{"formula": "Ba5SnGe2", "sg": "Fmmm, #69", "case": "substitutional Ca on the Ba site (14-fold site), 1 out of 20", "xc": "r2SCAN meta-GGA", "substitution energy [eV]": 0.02}